DFT results

Compound	Symmetry	Case	Method	Remark	Density of states within about 0.4 eV of the Fermi level [states/eV per atom]
CSi3	P3m1, No. 156	Va(C)^0 defect (site 2 of 2), under -0.5% of biaxial strain in the (0001) plane, 32-atom cell	DFT (r2SCAN)	doubtful: a label or description may not fit the structure that was computed	0.157
VZn3	Pm-3m, No. 221	Ga(Zn) defect, 1 in 24	DFT (LDA)	-	0.444
Al8BC5	R-3m, No. 166	C(Al)^0 defect (site 3 of 4), 42-atom cell	DFT (PBEsol)	doubtful	0.113
Zr5TiN6	Pmmm	-	DFT (r2SCAN)	-	0.350
W2Mo3Si3	Ibam, No. 72	Bi(Si) defect (next to 4 Mo, 2 Si and 4 W), 8.33% Bi	DFT (PBEsol)	-	0.615
titanium monohydride	Fm-3m, No. 225	H(i)^0 defect, 54-atom cell	rev-vdW-DF2	-	0.813
BaIr2P2	I4/mmm	-	r2SCAN+rVV10	-	0.433
Ag	Fm-3m	Pt substituting for Ag, 1 in 27	DFT (r2SCAN)	doubtful	0.242
Ta3GeSi5	C2, No. 5	Si(Ta)^0 defect (10-fold site), 27-atom cell	r2SCAN+rVV10	-	0.301
TiTaGe2Si2	C2	In substituting for Si (10-fold site), 12.5% In	DFT (PBEsol)	-	0.302
MgNi2Ga	Fm-3m, No. 225	In(Mg) defect, 1 in 8	DFT (r2SCAN)	-	0.561
YCuAs2	P4/nmm, No. 129	As(i)^0 defect, 32-atom cell	DFT (r2SCAN)	-	0.286
SnPbGe2	P-4m2, No. 115	P(Ge) defect, 25% P	DFT (PBE)	-	0.293
CSi7	Pm	-	PW91	-	0.057
Li3Pb	Fm-3m, No. 225	Va(Pb)^0 defect, 32-atom cell	PW91	-	0.325
ZrNbCN	R3m, No. 160	Va(Zr)^0 defect, 28-atom cell	DFT (r2SCAN)	-	0.246